Calculated properties

With r2SCAN+rVV10, we obtain for Mg3BN3 (magnesium boronitride) (P-6m2, No. 187) a lowest optic-mode frequency ω_opt,min of 147 1/cm, a maximum zone-center phonon frequency with LO-TO splitting of 1845 1/cm and a combined spectral width of the hyperbolic regions of 269 1/cm.

Calculations on ZrTi2S6 (R-3, No. 148) with r2SCAN+rVV10 yield a lowest optic-mode frequency ω_opt,min of 73 1/cm and a maximum zone-center phonon frequency with LO-TO splitting of 381 1/cm.

With r2SCAN+rVV10, we obtain for BaSb2O6 (P-31m) a lowest optic-mode frequency ω_opt,min of 96 1/cm, a maximum zone-center phonon frequency with LO-TO splitting of 686 1/cm and a combined spectral width of the hyperbolic regions of 157 1/cm.

Calculations on BaICl (Pnma) with r2SCAN+rVV10 yield a lowest optic-mode frequency ω_opt,min of 52 1/cm and a maximum vibrational wavenumber of 198 1/cm.